DFT results

freestanding ZrO<sub>2</sub> membrane with (111) faces and 8 cation layers, derived from the polar oIII polymorph (Pca2_1), polar axis: c, cell area: 46 Å², adsorbed H<sub>2</sub>O: 4 per face, H⁺ moved from positive to negative face: 1 by r²SCAN+rVV10 (remark: not checked against measurements) → surface stress along the cell's 7.17 Å edge (positive if tensile) 1.17 N/m, surface stress perpendicular to the cell's 7.17 Å edge (positive if tensile) 0.74 N/m, magnitude of the shear surface stress along the cell's 7.17 Å edge 0.01 N/m